compound; symmetry; system; functional; remark; result
a free-standing (10-10) film of 6 cation layers cut from wurtzite (P63mc) ZnO; -; 2×1 cell, bare, doped with 1 Ca for Zn per 34 Å² cell, dopants in the outermost cation layer; LDA on r2SCAN+rVV10 geometries; the same calculation in r2SCAN+rVV10 missed its lab check; segregation energy from the film's middle (negative if favorable) -0.362 eV per Ca
monoclinic HfO2; P21/c; Co on Hf's site, charge -2, 3 unpaired electrons, no free-carrier scattering, 1e20 defects/cm³, averaged over directions; HSE06 (partly with r2SCAN force constants) + T-matrix and Boltzmann transport; "the same calculation in r2SCAN missed its lab check on dopants that give free carriers; the defect's scattering is probably a little low; leaves out scattering by the defect's spin or reorientation; the host's anharmonic force constants fit less well than usual"; lattice thermal conductivity at 300 K (with only the defect's force-constant change) 10.3 W/(m K)
ferroelectric orthorhombic ZrO2 (space group Pca21) with 1.56% of the anion sites occupied by Se; -; Zr32O63Se simulation cell under stress-free conditions, homogeneous 180° switching with the roles of the ferroelectric and spacer layers reversed; r2SCAN+rVV10; "this method missed its lab check; real films switch at far lower fields"; "intrinsic coercive field from the path's steepest slope (forward) 10.2 MV/cm; intrinsic coercive field from the path's steepest slope (backward) 7.0 MV/cm"
alpha-quartz silicon(IV) oxide; -; hafnium–fluorine complex (Hf_{Si}–F_{i}), M_tot = 0 μ_B at q = +1, M_tot = 1 μ_B at q = 0, metastable state at q = +1; HSE06; "the same atoms are lower as another defect; one vibration describes it poorly; such values missed their lab check"; "effective phonon energy (charge +1, along the +1/0 configuration coordinate) 35 meV; Huang Rhys factor (charge 0, from the geometry of charge +1) 170; effective phonon energy (charge 0, along the +1/0 configuration coordinate) 25 meV; emission width at 0 K (electron capture at charge +1) 1.13 eV"
Bi3SbTe6; R-3m, No. 166; carbon dopant on a tellurium site (CTe), ordered alloy, host site 6c (3 × Bi, ⟨d⟩ = 3.07 Å), μi = μi(pure element); r2SCAN+rVV10 with HSE06 band edges; "a lower state may be missing; not checked against measurements"; "formation energy with Fermi level in mid gap 4.72 eV; most stable charge with Fermi level in mid gap -2 e"
OH-terminated m-ZrO2(-111) (4.5 bridging OH nm⁻²); -; "C atom (in C6H4N3; bonded to H and 2 C; one of 4 alike) of reacted benzotriazole (split into C6H4N3 (on Zr) and H (on O)), coverage = 0.75/nm2"; HSE06 ΔSCF on r2SCAN+rVV10 geometries; "not checked against measurements; other products may be lower"; core-level C 1s binding-energy shift (relative to C bonded to H and 2 C in gaseous benzotriazole, a mean over 4 such atoms) -0.95 eV
GeSe glass; -; one H2 molecule, at one cell's bottleneck, in a ring of 11 Ge and 5 Se atoms, centred 2.08 Å from the nearest atom of the undisturbed glass, closest contact H to Se 2.41 Å; r2SCAN+rVV10; "not checked against measurements; a learned potential made the glass"; "barrier to permeation (highest point of the easiest path through the glass, relative to the free gas) 0.74 eV; barrier to diffusion (highest point of the easiest path through the glass, relative to the lowest site) 0.75 eV; zero-point correction to the barrier to permeation 0.10 eV"
the product complex of the gas-phase oxygen transfer NbHCp2 + N2O → NbH(O)Cp2 + N2; -; triplet; ωB97X-D3(BJ); -; "N-O distance (bond that the reaction breaks) 3.33 Å; N-O Mayer bond order (bond that the reaction breaks) 0.00; Nb-O distance (bond that the reaction forms) 2.01 Å; Nb-O Mayer bond order (bond that the reaction forms) 0.95"
TaN; P-62m; interstitial B, another low site, B takes a site of N and pushes that atom out, B next to 1 N, host N displaced off the lattice sites, 0.29 Å from the nearest ideal N site; r²SCAN; -; shortest B-N distance 1.62 Å
bixbyite diindium trioxide; Ia-3, No. 206; magnesium–molybdenum complex (MgIn–MoIn), charge +1, spin 1/2, on the In site with 6 O at a mean 2.18 Å and the In site with 6 O at a mean 2.19 Å, about C1 symmetry, nucleus: In with 6 O at 2.10 to 2.39 Å, 3.39 Å from the atom with the most spin; r2SCAN on HSE06 geometries; "rough, as it's sensitive to the k-mesh; the isotropic part lacks core polarization"; "isotropic ¹¹⁵In hyperfine coupling a 71.6 MHz; axial ¹¹⁵In hyperfine coupling b (A∥ = a + 2b) 0.81 MHz"
amorphous In-Zn oxide (In:Zn = 1:3); -; "O atom (bonded to 3 Zn; to 4 Zn without the defect; 2.17 Å from the defect) at an O vacancy (charge +2; the missing O was bonded to 4 Zn; nearest metals Zn at 1.9 Å, Zn at 2.1 Å, Zn at 2.4 Å, Zn at 2.9 Å and Zn at 2.9 Å)"; LAK on r2SCAN geometries; "such values missed their lab check; a learned potential made the glass"; quadrupole coupling C_Q of ¹⁷O 3.37 MHz
Y/H co-substituted polar orthorhombic HfO2, Y at 6.25% of the cation sublattice and H at 3.12% of the anion sublattice; -; fully relaxed Hf30Y2O62H2 supercell, one special quasi-random structure; LDA; -; "mean static permittivity (at fixed strain) 20.9; static permittivity along the long axis a (at fixed strain) 18.6; static permittivity along b (at fixed strain) 22.6; static permittivity along the polar axis c (at fixed strain) 21.5"
clean RuAl(110); -; ordered monolayer of the amine C18H39N (R-NH2 → RNH2*, R = octadecyl), Γ = 3.99 molecules nm⁻², 1/cell; optB88-vdW on rev-vdW-DF2 geometries; "this kind of calculation missed its lab check; r2SCAN+rVV10's magnetism here may be an artefact; such changes were mostly too negative; noisy by about 0.05 eV"; change in work function on coating -2.59 eV
reaction Mo((CH3)3CNH)((CH3)3CN)N* → Mo((CH3)3CN)N* + (CH3)3CNH* on Mo/N-terminated β-Mo2N(001); -; -; optB88-vdW//rev-vdW-DF2; "this method puts whole depositions too far uphill; the program warned about an electronic state"; reaction energy (each species adsorbed separately) 0.63 eV
amorphous In-Ga oxide (In:Ga = 2:1); -; "O atom (neighbours In at 2.03 Å (which has 5 O), Ga at 2.08 Å (5 O), In at 2.26 Å (6 O), In at 2.33 Å (6 O); 2.65 Å from the defect) at an O vacancy holding one H (charge -1; as H on metal; the missing O was bonded to 2 In and 1 Ga; nearest metals Ga at 1.8 Å, In at 2.0 Å, In at 2.4 Å, In at 3.4 Å and In at 3.5 Å)"; HSE06 on r2SCAN geometries; "such values missed their lab check; a learned potential made the glass; it may ionize in a larger cell; metals trap two of the electrons, and in HSE06 such forms are almost never as stable as charge +1; includes a lasting rearrangement of the glass"; "quadrupole coupling C_Q of ¹⁷O 4.37 MHz; field-gradient asymmetry η 0.07"
t-phase ZrO2 (space group P42/nmc) with 6.25 cation% Mg and 12.5 cation% Nb; -; fully relaxed Zr26Nb4Mg2O64 supercell, one special quasi-random structure; r2SCAN+rVV10; -; "mean Born effective charge of Nb 6.31 e; mean Born effective charge of Zr 5.44 e; mean Born effective charge of Mg 2.35 e; mean Born effective charge of O -2.68 e"
substitutional N on an O site near the amorphous Al2O3/amorphous InGaZnO4 interface; -; a-Al2O3 side, 2.6 Å from interface 2, site with 2 Al nearest neighbors; HSE06; "one site in one model; includes a wider rearrangement of the stack; not converged with the cell's size; an unsure charge correction; its depth differs with its charge; this method missed its lab check"; "effective correlation energy U (charge +4) 1.83 eV; effective correlation energy U (charge +3) -2.36 eV"
Zn-doped 3C-SiC (F-43m, 7.6×10²⁰ cm⁻³, 1.56% of Si sites substituted); -; non-SOC calculation, ordered array of neutral impurities, host at its undoped r2SCAN lattice constants; r²SCAN; "not checked against measurements; the valence band edge is ill-defined"; "shift on doping of the lowest level into which the valence band edge splits (majority spin) -0.221 eV; spectral weight of the lowest level into which the valence band edge splits (majority spin) 34 %; shift on doping of the second-lowest level into which the valence band edge splits (majority spin) 0.137 eV; spectral weight of the second-lowest level into which the valence band edge splits (majority spin) 64 %"
non-polar orthorhombic (Pbcn) Hf0.5Zr0.5O2 with Ba on 6.25% of the cation sites and Nb on 12.5% of the cation sites; -; stress-free, one quasi-random Hf13Zr13Nb4Ba2O64 cell; HSE06 on r2SCAN+rVV10 geometries; not checked against measurements; "highest filled level relative to the polar Pca21 phase's (aligned at the anions) -0.58 eV; lowest empty level relative to the polar Pca21 phase's (aligned at the anions) 0.07 eV"
V_O near the a-ZrO2/a-SiO2 interface; -; interface 2, depth 0.6 Å into a-ZrO2, CN(Si) = 1, CN(Zr) = 2; HSE06; "one site in one model; one charge is only metastable; the defect moves or rebonds away from this site; a nearby site is lower; a lower state of another sort isn't counted; a lower structure may be missing; this method missed its lab check; includes rebonding"; "vertical level above valence band of amorphous ZrO2 (charge +1 to +2) 0.90 eV; mass-weighted displacement ΔQ between the charge states (+2/+1) 18.6 amu^½ Å"
scandium and tungsten co-doped ZrO2, antipolar orthorhombic phase (Pbca), at 12.5% and 6.25% of cation sites, respectively; -; fully relaxed Zr26Sc4W2O64 supercell, one special quasi-random structure; LDA; not checked against measurements; energy relative to the polar Pca21 phase -9.8 meV per formula unit
GaSb (F-43m) with Te on 3.12% of the Sb sites (5.5×10²⁰ cm⁻³); -; periodic array of neutral dopants, at the undoped r2SCAN+rVV10 lattice, no spin-orbit coupling; LAK on r2SCAN geometries; not checked against measurements; "band velocity relative to the undoped band's (corrected for the array's band folding, at the Fermi surface) 0.97; spectral weight kept by the unfolded band (at the Fermi surface) 91 %; share of the band on Te (at the Fermi surface) 3.7 %; share of the band on the replaced atom before doping (at the Fermi surface) 1.6 %"
amorphous In-Zn oxide (In:Zn = 1:1); -; "In atom (bonded to 5 O; to 6 O without the defect; 2.52 Å from the defect) at an O vacancy (charge +2; the missing O was bonded to 4 In; nearest metals In at 2.3 Å, In at 2.5 Å, In at 2.7 Å, In at 2.8 Å and Zn at 3.1 Å)"; LAK on r2SCAN geometries; "such values missed their lab check, which had only other elements; a learned potential made the glass; includes a lasting rearrangement of the glass; the sign means little, as η is near 1"; quadrupole coupling C_Q of ¹¹⁵In -178 MHz
interstitial H in amorphous InGaZnO4 of low density (4.75 g/cm³); -; 168-atom sample no. 2; r2SCAN + transition-state theory; "a learned potential made the glass; the activation energy is too high, to judge by measurements"; log10 of the diffusivity's Arrhenius prefactor in cm²/s (charge +1, 100 to 400 °C) -1.7